crystal	space group	theory	remark	result
YTaO4	I-4m2, tetragonal	SCAN	-	hole effective mass (harmonic mean over directions) 2.834 m_0
Ba3SiSe3SO	Cm, monoclinic	r2SCAN	doubtful	hole effective mass (harmonic mean over directions) 0.820 m_0
Rb2InScS4	P2/m, monoclinic	mBEEF	doubtful	hole effective mass (harmonic mean over directions) 0.908 m_0
NaScBi2O6	R3, rhombohedral	PBEsol	doubtful	hole effective mass (harmonic mean over directions) 1.684 m_0
SrAg2PbCl6	R-3	PBEsol	doubtful	hole effective mass (harmonic mean over directions) 2.353 m_0
CdMgZn3STe4	Cm	PBEsol	-	hole effective mass (harmonic mean over directions) 0.236 m_0; G_VRH 19.48 GPa; isotropic Young's modulus in the Voigt–Reuss–Hill (VRH) scheme 51.53 GPa; Γ-point frequency of the computational cell's topmost phonon branch 302.1 1/cm; E_mix (ref. CdZn4STe4 and CdMg4STe4, both Imm2) 14.18 meV atom⁻¹; Poisson's ratio (Voigt–Reuss–Hill average) 0.323
TiSe2I2	C2/m, monoclinic	r2SCAN+D3(BJ)	doubtful	hole effective mass (harmonic mean over directions) 1.708 m_0
CsBaIrH6	F-43m, cubic	rev-vdW-DF2	doubtful	hole effective mass (harmonic mean over directions) 7.793 m_0
Cs2Ba2BiSb	P-4m2	LDA	doubtful	hole effective mass (harmonic mean over directions) 0.804 m_0
P2SSe2	C2/m, monoclinic	LDA	doubtful: it relaxed to a cell whose proportions differ from the given one's by over 8%	hole effective mass (harmonic mean over directions) 0.327 m_0; G_VRH 37.66 GPa; isotropic Young's modulus in the Voigt–Reuss–Hill (VRH) scheme 87.78 GPa; Poisson's ratio (Voigt–Reuss–Hill average) 0.165
InGaTe2S	Cm, monoclinic	BEEF-vdW	doubtful: the gap is so narrow that the bands may be inverted	hole effective mass (harmonic mean over directions) 0.425 m_0
Mg2YBiO6	R3, rhombohedral	vdW-DF3-opt2	doubtful	hole effective mass (harmonic mean over directions) 3.406 m_0